DFT results

According to PBEsol+SOC, Zr2Pd2Sn in P4/mbm has a density of states within about 0.2 eV of the Fermi energy of 0.491 states/eV per atom. According to WC, BaBiSeS in R3m has a density of states within about 0.2 eV of the Fermi energy of 0.465 states/eV per atom and a mean Fermi velocity ⟨v_F⟩ of 4.524 10⁵ m/s. At the r²SCAN level, Mn2RhAuSb2 in P-4m2 shows a density of states within about 0.2 eV of the Fermi energy of 0.351 states/eV per atom, a spin polarization near E_F of 41.15 % and a highest spin moment of any atom of 4.145 μ_B. According to GGA-PBEsol, Y3Tl in Pm-3m (+0.75% biaxial strain in the (111) plane) has a density of states within about 0.2 eV of the Fermi energy of 1.434 states/eV per atom, a mean Fermi velocity ⟨v_F⟩ of 2.367 10⁵ m/s, an E(ε) − E(0) of 1.071 meV/atom and a mean in-plane normal stress in the tension-positive convention of 0.759 GPa. At the HSE06+D3(BJ) level, W2N3 in P63/mmc (+3.6% uniaxial strain along [0001]) shows a density of states within about 0.2 eV of the Fermi energy of 0.276 states/eV per atom, an E(ε) − E(0) of 5.255 meV/atom and a σ_uniaxial (tensile > 0) of 3.619 GPa. At the r2SCAN-L level, Hf5RhCo4 in P4/mmm shows a density of states within about 0.2 eV of the Fermi energy of 1.015 states/eV per atom. At the GGA-PBEsol level, ordered In0.5Ga0.5Sb in P4/mmm (+2% uniaxial strain along [110]) shows a density of states within about 0.2 eV of the Fermi energy of 0.574 states/eV per atom and a mean Fermi velocity ⟨v_F⟩ of 8.711 10⁵ m/s. At the r²SCAN level, ordered FrCuBr1.5Cl1.5 in R-3m shows a density of states within about 0.2 eV of the Fermi energy of 0.354 states/eV per atom. At the r²SCAN level, Hf2Cu2GaSiAs2 in P-4m2 shows a density of states within about 0.2 eV of the Fermi energy of 0.226 states/eV per atom, a polycrystalline shear modulus in the Voigt-Reuss-Hill approximation of 74.10 GPa, a VRH Young's modulus of 187.0 GPa, an elastic stiffness c11 of 238.4 GPa, an elastic stiffness c12 of 101.0 GPa and an elastic stiffness c13 of 89.20 GPa. According to WC, TiW2TaC4 in C2/m has a density of states within about 0.2 eV of the Fermi energy of 0.270 states/eV per atom. According to rMS-RPBEl, W5Rh in P4/mmm has a density of states within about 0.2 eV of the Fermi energy of 1.036 states/eV per atom. According to LDA, BaRu3Cu2 in P6/mmm has a density of states within about 0.2 eV of the Fermi energy of 1.126 states/eV per atom.